Simulation summary

B2GP-PLYP-D3(BJ)//ωB97X-D3(BJ) gives gaseous Ti(OEt)⁻ (triplet, anion of: ethoxotitanium) (remark: the singlet is spin-contaminated, so the true gap is probably about twice this) an E(singlet) − E(triplet) of 0.44 eV.
RPBE predicts that monoclinic Ga<sub>2</sub>O<sub>3</sub> in C2/m, monoclinic (β-Ga2O3 structure, b < c < a, β = 104°, uniaxial compression along [010], all other stress components relaxed) (remark: past the first instability in r2SCAN) has a σ<sub>true</sub> (compression positive) at compressive strain ε = 12% of 39.2 GPa, a σ<sub>true</sub> (compression positive) at compressive strain ε = 14% of 48.1 GPa and a σ<sub>true</sub> (compression positive) at compressive strain ε = 14.4% of 49.0 GPa.